{"formula": "single molybdenum adatom on Cu(111) whose surface layer is a quarter Ga", "xc": "transition-state theory on r2SCAN+rVV10", "remark": "not checked against measurements; the added element's arrangement is assumed; only a scale, as the barrier is under 3 kT", "adatom hop rate per path along the easy diffusion direction at 250 °C [s⁻¹]": 9.1e+10, "adatom hop rate per path along the easy diffusion direction at 400 °C [s⁻¹]": 1.5e+11}